Co1 O8 Ra1 S2 (P-1, no. 2) was studied in r2SCAN+U, where its ΔEf equals -2.01 eV atom⁻¹.